First-principles data

r2SCAN run on Ti2NbAl [Cmcm] finished: volume = 16.8 Å³/atom